DFT results

r2SCAN+rVV10 predicts that La$_3$CI$_5$ (P$\bar{1}$, triclinic) has a ρ of 5.22 g/cm^3, a decomposition energy ΔE$_d$ (compound minus competing phases) of 2 meV atom⁻¹ and an E$_{coh}$ per atom of 4.60 eV per atom.

r2SCAN+D4 predicts that Hg$_7$O$_6$F$_2$ (P$\bar{1}$, triclinic) has a ρ of 10.03 g/cm^3.

PBE predicts that MnNiRh$_3$Ga$_3$ (R$\bar{3}$m, rhombohedral) has a ρ of 9.62 g/cm^3, an E$_{coh}$ per atom of 4.72 eV per atom and a DOS(E$_F$) of 0.44 per eV per atom.

r²SCAN gives Cs$_2$GdMn(CN)$_6$ (Fm$\bar{3}$m, cubic) a ρ of 3.29 g/cm^3, a decomposition energy ΔE$_d$ (compound minus competing phases) of 63 meV atom⁻¹ and an E$_{coh}$ per atom of 5.68 eV per atom.

PBE gives KZn4Sb3 (P-6m2) a ρ of 4.99 g/cm^3, a decomposition energy ΔE$_d$ (compound minus competing phases) of 12 meV atom⁻¹, an E$_{coh}$ per atom of 1.83 eV per atom and a DOS(E$_F$) of 0.06 per eV per atom.

PBE gives MgB$_2$C$_2$ (Pbcn, orthorhombic) a ρ of 2.42 g/cm^3, a decomposition energy ΔE$_d$ (compound minus competing phases) of 21 meV atom⁻¹ and an E$_{coh}$ per atom of 6.07 eV per atom.

r2SCAN+rVV10 gives V$_2$FeBeP$_2$ (Pccm, orthorhombic) a ρ of 5.70 g/cm^3, a decomposition energy ΔE$_d$ (compound minus competing phases) of 83 meV atom⁻¹, an E$_{coh}$ per atom of 4.92 eV per atom and a DOS(E$_F$) of 0.50 per eV per atom.

r2SCAN+rVV10 predicts that PaTlS3 (Pnma) has a ρ of 6.50 g/cm^3, a decomposition energy ΔE$_d$ (compound minus competing phases) of -6 meV atom⁻¹ and an E$_{coh}$ per atom of 5.08 eV per atom.

r2SCAN+U predicts that Ca2CrMoO6 (P21/c) has a ρ of 4.77 g/cm^3.

PBE gives smithsonite (ZnCO$_3$) a ρ of 4.26 g/cm^3, a decomposition energy ΔE$_d$ (compound minus competing phases) of -24 meV atom⁻¹ and an E$_{coh}$ per atom of 5.07 eV per atom. When ZnCO3 (R-3c) is measured, the density is 4.3 g/cm³ (smithsonite).

r2SCAN+U predicts that CoMnF$_6$ (P2$_1$/c, monoclinic) has a ρ of 3.88 g/cm^3 and a decomposition energy ΔE$_d$ (compound minus competing phases) of -35 meV atom⁻¹.

r²SCAN gives NbBeB (P$\bar{6}$m2, hexagonal) a ρ of 6.20 g/cm^3, an E$_{coh}$ per atom of 6.19 eV per atom and a DOS(E$_F$) of 0.08 per eV per atom.

r²SCAN gives GdCo$_3$Si$_2$ (P6/mmm, hexagonal) a ρ of 8.00 g/cm^3, an E$_{coh}$ per atom of 5.14 eV per atom and a DOS(E$_F$) of 0.38 per eV per atom.

r²SCAN predicts that BiAu3S3 (R3c) has a ρ of 9.12 g/cm^3, a decomposition energy ΔE$_d$ (compound minus competing phases) of 21 meV atom⁻¹ and an E$_{coh}$ per atom of 3.26 eV per atom.

r²SCAN predicts that Hg$_2$ZnWO$_6$ (R$\bar{3}$, rhombohedral) has a ρ of 10.34 g/cm^3, a decomposition energy ΔE$_d$ (compound minus competing phases) of 101 meV atom⁻¹ and an E$_{coh}$ per atom of 4.09 eV per atom.

r²SCAN predicts that SrNi2Al9 (P6/mmm) has a ρ of 3.54 g/cm^3, a decomposition energy ΔE$_d$ (compound minus competing phases) of -4 meV atom⁻¹, an E$_{coh}$ per atom of 4.00 eV per atom and a DOS(E$_F$) of 0.30 per eV per atom.

PBE predicts that Sm$_3$Pd$_2$Sn$_3$ (Cmcm, orthorhombic) has a ρ of 8.53 g/cm^3 and a DOS(E$_F$) of 0.42 per eV per atom.

r2SCAN+rVV10 gives PdIBr (Pc, monoclinic) a ρ of 6.02 g/cm^3, a decomposition energy ΔE$_d$ (compound minus competing phases) of 31 meV atom⁻¹ and an E$_{coh}$ per atom of 2.77 eV per atom.

r²SCAN gives Y2ScC4S (Imm2) a ρ of 4.22 g/cm^3, a decomposition energy ΔE$_d$ (compound minus competing phases) of 105 meV atom⁻¹, an E$_{coh}$ per atom of 6.54 eV per atom and a DOS(E$_F$) of 0.32 per eV per atom.

r²SCAN gives CuPt-type In$_{0.5}$Ga$_{0.5}$P a ρ of 4.45 g/cm^3, a decomposition energy ΔE$_d$ (compound minus competing phases) of 42 meV atom⁻¹ and an E$_{coh}$ per atom of 3.41 eV per atom.

r²SCAN gives CaGdAlO$_4$ (I4mm, tetragonal) a ρ of 6.02 g/cm^3, a decomposition energy ΔE$_d$ (compound minus competing phases) of 5 meV atom⁻¹ and an E$_{coh}$ per atom of 6.48 eV per atom.

PBE gives TbMg$_5$ (P6/mmm, hexagonal) (NSP calculation) a ρ of 3.13 g/cm^3 and a DOS(E$_F$) of 0.61 per eV per atom.

r²SCAN gives La3Sn2Si (Cmcm) a ρ of 6.24 g/cm^3, a decomposition energy ΔE$_d$ (compound minus competing phases) of 42 meV atom⁻¹, an E$_{coh}$ per atom of 4.67 eV per atom and a DOS(E$_F$) of 0.63 per eV per atom.

PBE predicts that Zr$_2$Rh$_2$In (P4/mbm, tetragonal) has a ρ of 8.81 g/cm^3, a decomposition energy ΔE$_d$ (compound minus competing phases) of -3 meV atom⁻¹, an E$_{coh}$ per atom of 5.94 eV per atom and a DOS(E$_F$) of 0.65 per eV per atom.

r2SCAN+U+rVV10 gives MnF$_2$·H$_2$O (Amm2, orthorhombic) a ρ of 3.06 g/cm^3 and a decomposition energy ΔE$_d$ (compound minus competing phases) of 7 meV atom⁻¹.

r²SCAN predicts that Cs$_4$Sb$_2$S$_5$ (C2, monoclinic) has a ρ of 3.54 g/cm^3, a decomposition energy ΔE$_d$ (compound minus competing phases) of 8 meV atom⁻¹ and an E$_{coh}$ per atom of 3.11 eV per atom.

r²SCAN predicts that YCo3NiCu (P-6m2) has a ρ of 7.83 g/cm^3, an E$_{coh}$ per atom of 4.59 eV per atom and a DOS(E$_F$) of 0.798 per eV per atom.

r²SCAN gives Hg2RhTaO6 (R32) a ρ of 10.79 g/cm^3, a decomposition energy ΔE$_d$ (compound minus competing phases) of 108 meV atom⁻¹ and an E$_{coh}$ per atom of 4.54 eV per atom.

r²SCAN predicts that HfTaAs (Pnma, orthorhombic) has a ρ of 13.51 g/cm^3, a decomposition energy ΔE$_d$ (compound minus competing phases) of -27 meV atom⁻¹, an E$_{coh}$ per atom of 6.52 eV per atom and a DOS(E$_F$) of 0.46 per eV per atom.

PBE predicts that NaMnCrF$_6$ (P4$_2$nm, tetragonal) has a ρ of 3.44 g/cm^3 and an E$_{coh}$ per atom of 4.39 eV per atom. In the lab, NaMnCrF6 (P321) shows a density of 3.52 g/cm³ (single crystal).

r²SCAN predicts that LaCuAs (P6$_3$/mmc, hexagonal) has a ρ of 7.15 g/cm^3, a decomposition energy ΔE$_d$ (compound minus competing phases) of 162 meV atom⁻¹, an E$_{coh}$ per atom of 4.63 eV per atom and a DOS(E$_F$) of 0.77 per eV per atom.

r²SCAN gives Re2CoB2 (Immm) a ρ of 15.35 g/cm^3, an E$_{coh}$ per atom of 6.68 eV per atom and a DOS(E$_F$) of 0.54 per eV per atom.